Crystal & Space group & Theory & Remark & Maximum zone-center phonon frequency (no LO-TO splitting) [cm^-1] \\
\hline
ZrTiSi & I4/mmm, tetragonal & PET-OMat-S (machine-learned potential) & without LO-TO splitting & 331 \\